Simulation summary

Calculations on AlSiCN (No. 156) (carriers: electrons) with PBEsol, with HSE06's band energies yield a best-axis electron mobility from a full-matrix-element calculation of 440 cm²/(V s), an electron mobility perpendicular to the c axis in a tetragonal, trigonal or hexagonal crystal of 380 cm²/(V s), a μe along c of 440 cm²/(V s), a μ(m*_DOS/m0)^(3/2) for electrons of 260 cm²/(V s), an electron transport relaxation time τe of 96 fs and an absolute value of the Seebeck coefficient S at n = 10¹⁸ cm⁻³ (n-type, same model) of 430 uV/K. Calculations on TlPrTe2 (No. 166) (carriers: electrons) with PBEsol, with HSE06's band energies yield a best-axis electron mobility from a full-matrix-element calculation of 58 cm²/(V s), an electron mobility perpendicular to the c axis in a tetragonal, trigonal or hexagonal crystal of 58 cm²/(V s), a c-axis electron mobility (tetragonal, trigonal or hexagonal) of 44 cm²/(V s), a density-of-states-mass-weighted electron mobility of 130 cm²/(V s), an electron transport relaxation time τe of 22 fs and an absolute value of the Seebeck coefficient S at n = 10¹⁸ cm⁻³ (n-type, same model) of 540 uV/K.